Calculated properties

formula	symmetry	case	theory	remark	result
ordered Mg<sub>0.5</sub>Cd<sub>0.5</sub>Ag	Fm-3m	-	RPBE	not checked against measurements	S<sub>F</sub>, summed over both spins 31.5 Å⁻²; ⟨v<sub>F</sub>⟩ 13.8 ×10⁵ m/s; Fermi-level DOS per atom 0.285 states/(eV atom)
a-InGaZnO (In:Ga:Zn = 2:1:2) with one O atom replaced by N	-	at an O site originally bonded to Zn at 1.96 Å, In at 2.10 Å, In at 2.18 Å, In at 2.33 Å, Fermi level at the conduction band minimum, against ½N2 and ½O2	HSE06	a learned potential made the glass; not checked against measurements, and a related check on crystals missed; a single hole may be bound too weakly; one site in one model; may include the glass's own relaxation	energy required to form the defect in charge state 0 4.75 eV